hybrid DFT (HSE06) run on ordered Mg0.5Cd0.5O (space group Pna2_1), wavelength: 193 finished: refractive index n at 193 nm from the HSE06 band structure = 1.85, birefringence Δn (λ = 193 nm, HSE06 bands) = 0.088
hybrid DFT (HSE06) run on Ba2SrUO6 (space group R-3), wavelength: 193 finished: refractive index n at 193 nm from the HSE06 band structure = 2.20, birefringence Δn (λ = 193 nm, HSE06 bands) = 0.037